1. Ti2Nb4Ga3C3 (C2/c): r2SCAN states at the Fermi level 0.33 per eV per atom
2. ThCuAsO (P4/nmm): r2SCAN states at the Fermi level 0.030 per eV per atom
3. La₆InSn (P4/mmm): r2SCAN states at the Fermi level 1.11 per eV per atom
4. Li2MgPd4Al (R-3m): r2SCAN states at the Fermi level 0.30 per eV per atom
5. Zr₃Cu₃Zn₈ (Immm): r2SCAN states at the Fermi level 0.45 per eV per atom
6. CaRh2Ga3 (Cmcm): r2SCAN states at the Fermi level 0.42 per eV per atom
7. Fe₂Co (P3̄m1): r2SCAN states at the Fermi level 0.39 per eV per atom
8. SrCaPd (P2₁/m): r2SCAN+rVV10 states at the Fermi level 0.49 per eV per atom
9. In₂GaBi (P2₁/m): r2SCAN+rVV10 states at the Fermi level 0.46 per eV per atom
10. Sm₃Ru₂Ge₄ (C2/m): r2SCAN states at the Fermi level 0.43 per eV per atom
11. Mn₂Pd₆Cu (P4₂/mnm): r2SCAN states at the Fermi level 0.32 per eV per atom
12. Ca2B5 (C2/c): r2SCAN states at the Fermi level 0.29 per eV per atom
13. CaMg₂Ga (Cmcm): r2SCAN states at the Fermi level 0.48 per eV per atom
14. KBa2Os3O12 (R-3m): r2SCAN states at the Fermi level 0.10 per eV per atom
15. ScCo₆Si₆ (P6/mmm): r2SCAN states at the Fermi level 0.29 per eV per atom
16. HfZr₆Rh₂ (C2/m): r2SCAN states at the Fermi level 0.88 per eV per atom